DFT results

According to PBE, a sheet of In4Al3GaSe4Te4 (remark: doubtful: the cell and its end members may not have kept one structure) has an alloy formation energy referenced to the corresponding InGaSeTe and InAlSeTe sheets of -3.319 meV/atom.